With r2SCAN+rVV10, we obtain for the reaction SbH3(g) → SbH2* + H* (dissociative adsorption) at the two atoms of one dimer (bare Ge and bare Ge) on Ge(001)-(2×1):H surface, apart from the reacting sites (lateral cell area of 2.56 nm²) a length of the newly formed Sb-Ge bond in the product of 2.64 Å and a length of the newly formed H-Ge bond in the product of 1.54 Å.